Rb2NpPuS4 (P2/m) by r2SCAN+rVV10 => hole effective mass along b 0.38 m_0, effective mass of holes at 6° to the a-axis 4.3 m_0, hole effective mass mh* at 6° from the (001) normal 28 m_0